First-principles data

Ca2Au3P (R-3m, No. 166)
functional: HSE
electronic DOS in a window of about ±0.2 eV centered on the Fermi energy: 0.364 states/eV per atom

Cd3Be2Se4Te (R3m, No. 160)
functional: GGA-PBEsol
C44: 16.60 GPa
polycrystalline Poisson's ratio ν (Hill average): 0.346
polycrystalline longitudinal elastic wave velocity v_l: 3.809 km s⁻¹
polycrystalline transverse sound velocity: 1.846 km s⁻¹
θ_D^el: 212.5 K

CdGeO3 (R-3c, No. 167), pressure: 5 GPa
functional: LDA
average electron effective mass: 0.20 m_e

NaHg (R-3m)
functional: WC
electronic DOS in a window of about ±0.2 eV centered on the Fermi energy: 0.430 states/eV per atom
Fermi velocity averaged over the Fermi surface: 9.436 10⁵ m/s

TaAlN (P4/nmm, No. 129)
functional: optB88-vdW
remark: doubtful: it includes the strain energy of another functional's geometry
heat of formation: -0.85 eV/atom

TiPdAu (I4mm, No. 107)
functional: SevenNet-l3i5 (machine-learned potential)
remark: without LO-TO splitting
highest-frequency Γ mode without LO–TO splitting: 201 cm-1

C7H13Cl2N (P2_12_12_1, No. 19), pressure: 1 GPa
functional: PET-OMAD-S+D3(BJ) (machine-learned potential)
softest optical mode frequency at q = 0 (negative if unstable): 42.03 cm-1

Sc5In2N7 (C2/m, No. 12), C2/m chemical order, 38% hetero-pairs
functional: GGA-PBEsol
directionally averaged hole effective mass (harmonic mean): 0.851 m_e

Ga2Al4AsBi5 (P3m1, No. 156), lattice parameters set to Ga2Al4AsSb5 values
functional: PET-OMAD-S (machine-learned potential)
bulk modulus B: 62 GPa

ZrTi2W (P4/mmm, No. 123)
functional: PET-MAD-S 1.6 (machine-learned potential)
volume per atom: 18.3 Å^3/atom

LuTaO4 (I4_1/a, No. 88)
functional: HSE
calculated minimum direct energy gap: 6.141 eV

Co4Pd3Pt2 (C2/m, No. 12), lattice parameters set to Co4Pd3Ni2 values
functional: HSE
calculated band gap E_g: 0.00 eV

Sr2AuGa (Amm2, No. 38)
functional: MACE-MPA-0 (machine-learned potential)
remark: doubtful: it relaxed to a cell whose proportions differ from the given one's by over 8%
softest optical mode frequency at q = 0 (negative if unstable): 67.72 cm-1

Mn2FePb (P4/mmm, No. 123)
functional: MACE-MPA-0 (machine-learned potential)
remark: doubtful: it relaxed to a cell whose proportions differ from the given one's by over 8%
bulk modulus B: 81 GPa

GaB2NSb2 (P3m1, No. 156)
functional: LDA
volume per atom: 15.7 Å^3/atom

ordered NbNiGe0.5Si0.5 (Pmc2_1, No. 26)
functional: r²SCAN
volume per atom: 13.8 Å^3/atom

Zr2RuSi3 (P63/mmc)
functional: HSE
electronic DOS in a window of about ±0.4 eV centered on the Fermi energy: 0.444 states/eV per atom
G_H: 103.7 GPa
VRH-averaged elastic modulus E: 263.0 GPa
C11: 303.4 GPa
C12: 119.0 GPa
C13: 122.3 GPa

YCrNi6 (P4/mmm, No. 123)
functional: r²SCAN
magnetization M: 0.20 μB/atom

Hf3MnPd12 (P4/mmm, No. 123), [001]–[110] shear strain: +1.5%
functional: HSE
remark: doubtful: the result may have an error that comes from the set-up or the analysis
maximum spin magnetic moment on a single atom: 4.567 μB

La5Ga4 (C2/m, No. 12)
functional: GGA-PBEsol
volume per atom: 26.8 Å^3/atom

V4NO (I4_1md, No. 109), lattice parameters set to Ti4NO values
functional: GGA-PBEsol
electronic DOS in a window of about ±0.4 eV centered on the Fermi energy: 1.008 states/eV per atom

Sc3CoPt2 (P4/mmm, No. 123), pressure: 8 GPa
functional: r²SCAN
remark: doubtful
magnetization M: 0.15 μB/atom

Hf3RhNi2Al3 (P-62m, No. 189)
functional: r²SCAN
bulk modulus B: 160 GPa

CePtSi (I41md), at 3 GPa
functional: rVV10+SOC
volume per atom: 20.9 Å^3/atom